Calculated properties

| Crystal | Symmetry | Case | Method | Result |
|---|---|---|---|---|
| ordered Sb2S1.5Se0.5Te | - | neutral Te vacancy defect (6-fold site) in a sheet, 20-atom host supercell | PBEsol | theoretical HOMO-LUMO gap 0.000 eV |
| CoPd2Ni5Si8 | Pm | - | MACE-MPA-0 (machine-learned potential) | formation energy per atom -0.51 eV atom⁻¹ |
| In5P3Bi2 | I-4m2 | (100) surface, 8.8 Å film | PBEsol | theoretical Eg (direct) 0.152 eV |
| Ruddlesden-Popper Ba2PbO4 | I4/mmm | (001) surface, 13.3 Å film | PBEsol | electron affinity 2.50 eV |